ωB97M-V/SMD//B3LYP-D4 run on aqueous cleavage of the Al-O bond of Al(OH)2(H2O)-OAl(OH)2(H2O) (a cluster model of Al2O3) by oxalic acid, extra explicit waters: 3, etchant: 1 M, path: new group binds to the metal first (remark: this method missed its lab check; the change with temperature is unreliable; the metal has fewer neighbors than in many solids, so may react far more easily than its film; the metal may hold too few waters; ωB97M-V's barriers on metals are below measured ones; forms with a further bridge, which can be much lower, were left out) finished: Gibbs energy barrier at 80 °C (largest rise from the reactants or any minimum reached first) = 80.2 kJ/mol, log10 of the Eyring rate per bond in s⁻¹ (80 °C, 1 mol/L of etchant) = 1.0
ωB97M-V/SMD//B3LYP-D4 run on hydrolytic cleavage of the gallium–arsenic bond of the GaAs model compound Ga(OH)₂(H₂O)-AsH₂ by H2O in an aqueous medium, no further explicit waters, etchant at 1 mol/L, hydrolysis (remark: this method missed its lab check; the change with temperature is unreliable; the metal has fewer neighbors than in many solids, so may react far more easily than its film; the metal may hold too few waters; ωB97M-V's barriers on metals are below measured ones) finished: Gibbs energy barrier at 80 °C (largest rise from the reactants or any minimum reached first) = 104.1 kJ/mol, log10 of the Eyring rate per bond in s⁻¹ (80 °C, in pure water) = -2.5, Gibbs energy barrier at 160 °C (largest rise from the reactants or any minimum reached first) = 112.7 kJ/mol, log10 of the Eyring rate per bond in s⁻¹ (160 °C, in pure water) = -0.6
ωB97M-V/SMD//B3LYP-D4 run on Si–Si bond oxidation by H₂O₂ in water at a SiH₂-Si edge site of the H-capped Si10 cage cluster modeling Si(100), with 3 extra water molecules treated explicitly, 1 mol L⁻¹ etchant, oxidation via a multistep mechanism (remark: this method missed its lab check; the change with temperature is unreliable; a lower path may exist) finished: Gibbs energy barrier at 80 °C (largest rise from the reactants or any minimum reached first) = 139.7 kJ/mol, log10 of the Eyring rate per bond in s⁻¹ (80 °C, 1 mol/L of etchant) = -7.8
ωB97M-V/SMD//B3LYP-D4 run on the aqueous cleavage of the Si-C bond of Si(OH)F2-CH3 (a cluster model of a low-k organosilicate) by acid hydrolysis with H3O⁺, 3 further explicit waters, etchant at 1 mol/L, associative path (remark: this method missed its lab check; the change with temperature is unreliable; probably too high, as the hydronium must stay beside the bond) finished: Gibbs energy barrier at 80 °C (largest rise from the reactants or any minimum reached first) = 202.1 kJ/mol, log10 of the Eyring rate per bond in s⁻¹ (80 °C, 1 mol/L of etchant) = -17.0, Gibbs energy barrier at 160 °C (largest rise from the reactants or any minimum reached first) = 217.6 kJ/mol, log10 of the Eyring rate per bond in s⁻¹ (160 °C, 1 mol/L of etchant) = -13.3
ωB97M-V/SMD//B3LYP-D4 run on oxidative attack of aqueous HO₂⁻ on the Si–H bond of Si(OH)F₂-H, with 3 extra water molecules treated explicitly, 1 mol L⁻¹ etchant, oxidation via a multistep mechanism (remark: this method missed its lab check; the change with temperature is unreliable; probably too high, as this functional overestimates saddles with a long O-O bond) finished: Gibbs energy barrier at 80 °C (largest rise from the reactants or any minimum reached first, even off the path) = 82.6 kJ/mol, log10 of the Eyring rate per bond in s⁻¹ (80 °C, 1 mol/L of etchant) = 0.7
ωB97M-V/SMD//B3LYP-D4 run on the aqueous oxidation of the Si-Si bond of SiH2(SiH3)-SiH3 (a cluster model of silicon) by H2O2 with NH3, 3 further explicit waters, etchant at 1 mol/L, its parts already together, multistep oxidation (remark: this method missed its lab check; the change with temperature is unreliable) finished: Gibbs energy barrier at 80 °C (largest rise from the reactants or any minimum reached first) = 95.9 kJ/mol, log10 of the Eyring rate per bond in s⁻¹ (80 °C, 1 mol/L of preassociated etchant) = -1.3
ωB97M-V/SMD//B3LYP-D4 run on the aqueous cleavage of the Ge-O bond of GeH(GeH3)2-OH (a cluster model of germanium) by HF2⁻, 3 further explicit waters, etchant at 1 mol/L, associative path (remark: this method missed its lab check; the change with temperature is unreliable) finished: Gibbs energy barrier at 80 °C (largest rise from the reactants or any minimum reached first) = 59.8 kJ/mol, log10 of the Eyring rate per bond in s⁻¹ (80 °C, 1 mol/L of etchant) = 4.0
ωB97M-V/SMD//B3LYP-D4 run on the aqueous cleavage of the Si-O bond of Si(OH)3-OZr(OH)3 (a cluster model of a silicate of Zr) by HF with H3O⁺, 3 further explicit waters, etchant at 1 mol/L, its parts already together, associative path (remark: this method missed its lab check; the change with temperature is unreliable; the metal has fewer neighbors than in many solids, so may react far more easily than its film; the metal may hold too few waters; forms with a further bridge, which can be much lower, were left out) finished: Gibbs energy barrier at 80 °C (largest rise from the reactants or any minimum reached first) = 49.6 kJ/mol, log10 of the Eyring rate per bond in s⁻¹ (80 °C, 1 mol/L of preassociated etchant) = 5.5
ωB97M-V/SMD//B3LYP-D4 run on OH⁻-induced silicon–oxygen bond cleavage in Si(OH)₃–OB(OH)₃⁻ (a molecular model of borosilicate glass) in aqueous medium, with 3 extra explicit water molecules and 1 M etchant, via an associative route (remark: this method missed its lab check; the change with temperature is unreliable; continuum solvation is poor at so high a charge) finished: Gibbs energy barrier at 80 °C (largest rise from the reactants or any minimum reached first) = 69.8 kJ/mol, log10 of the Eyring rate per bond in s⁻¹ (80 °C, 1 mol/L of etchant) = 2.5
ωB97M-V/SMD//B3LYP-D4 run on aqueous cleavage of the Si-C bond of Si(OH)3-CH2Cl (a cluster model of a low-k film, as made or after a plasma) by acid hydrolysis with H3O⁺, 3 extra explicit H2O, [etchant] = 1 M, direct route, no adduct (remark: this method missed its lab check; the change with temperature is unreliable; probably too high, as the hydronium must stay beside the bond) finished: Gibbs energy barrier at 80 °C (largest rise from the reactants or any minimum reached first) = 207.6 kJ/mol, log10 of the Eyring rate per bond in s⁻¹ (80 °C, 1 mol/L of etchant) = -17.8, Gibbs energy barrier at 160 °C (largest rise from the reactants or any minimum reached first) = 224.5 kJ/mol, log10 of the Eyring rate per bond in s⁻¹ (160 °C, 1 mol/L of etchant) = -14.1
ωB97M-V/SMD//B3LYP-D4 run on the aqueous cleavage of the Si-O bond of SiH2(OH)-OSiH3 (a cluster model of hydrogen silsesquioxane) by water (helped by H3PO4), 3 further explicit waters, etchant at 1 mol/L, associative path (remark: this method missed its lab check; the change with temperature is unreliable) finished: Gibbs energy barrier at 80 °C (largest rise from the reactants or any minimum reached first) = 90.3 kJ/mol, log10 of the Eyring rate per bond in s⁻¹ (80 °C, 1 mol/L of etchant) = -0.5, Gibbs energy barrier at 160 °C (largest rise from the reactants or any minimum reached first) = 107.0 kJ/mol, log10 of the Eyring rate per bond in s⁻¹ (160 °C, 1 mol/L of etchant) = 0.0
ωB97M-V/SMD//B3LYP-D4 run on Si–N bond scission by aqueous HF/CH3COOH in the SiN_x model cluster Si(NH₂)₂F-NHSiH₃, 3 additional explicit water molecules, 1 M preassociated etchant, associative pathway (remark: this method missed its lab check; the change with temperature is unreliable; probably overstates the barrier, as another protonated group would leave first; ωB97M-V's Si-N barriers are far below those from measured etch rates) finished: Gibbs energy barrier at 80 °C (largest rise from the reactants or any minimum reached first, even off the path) = 50.6 kJ/mol, log10 of the Eyring rate per bond in s⁻¹ (80 °C, 1 mol/L of preassociated etchant) = 5.4
ωB97M-V/SMD//B3LYP-D4 run on splitting of the silicon model compound SiF₃-Si(SiH₃)₃ at the Si-Si bond by the OH⁻ anion in water, with 3 extra explicit water molecules and 1 M etchant, via an associative route (remark: this method missed its lab check; the change with temperature is unreliable) finished: Gibbs energy barrier at 80 °C (largest rise from the reactants or any minimum reached first) = 51.0 kJ/mol, log10 of the Eyring rate per bond in s⁻¹ (80 °C, 1 mol/L of etchant) = 5.3
ωB97M-V/SMD//B3LYP-D4 run on the aqueous cleavage of the Si-H bond of Si(SiH3)3-H (a cluster model of silicon) by HO2⁻ (keeping its O-O bond), 3 further explicit waters, etchant at 1 mol/L, associative path (remark: this method missed its lab check; the change with temperature is unreliable) finished: Gibbs energy barrier at 80 °C (largest rise from the reactants or any minimum reached first) = 93.5 kJ/mol, log10 of the Eyring rate per bond in s⁻¹ (80 °C, 1 mol/L of etchant) = -1.0
ωB97M-V/SMD//B3LYP-D4 run on aqueous scission of the silicon–oxygen bond in Si(OSiH₃)₃-OH (a molecular model for SiO₂) by H₃PO₄ in the presence of H₃O⁺, 3 additional explicit water molecules, 1 M preassociated etchant, associative pathway (remark: this method missed its lab check; the change with temperature is unreliable) finished: Gibbs energy barrier at 80 °C (largest rise from the reactants or any minimum reached first) = 71.2 kJ/mol, log10 of the Eyring rate per bond in s⁻¹ (80 °C, 1 mol/L of preassociated etchant) = 2.3, Gibbs energy barrier at 160 °C (largest rise from the reactants or any minimum reached first) = 88.1 kJ/mol, log10 of the Eyring rate per bond in s⁻¹ (160 °C, 1 mol/L of preassociated etchant) = 2.3
ωB97M-V/SMD//B3LYP-D4 run on HF₂⁻-induced splitting of Si(SiH₃)₂(OH)-GeH₃ (SiGe model cluster) at its Si–Ge bond under aqueous conditions, with 3 extra explicit water molecules and 1 M etchant, via an associative route (remark: this method missed its lab check; the change with temperature is unreliable; rough, as its top isn't a saddle; ωB97M-V's barriers for Ge and SiGe are far above those from measured etch rates) finished: Gibbs energy barrier at 80 °C (largest rise from the reactants or any minimum reached first) = 66.9 kJ/mol, log10 of the Eyring rate per bond in s⁻¹ (80 °C, 1 mol/L of etchant) = 3.0